First-principles data

1. GaIn<sub>2</sub>P<sub>3</sub> (space group Imm2), uniaxial strain ∥ [100]: +1.5%, transverse dimensions constant: GLLB-SC m<sub>e</sub>* 0.11 m0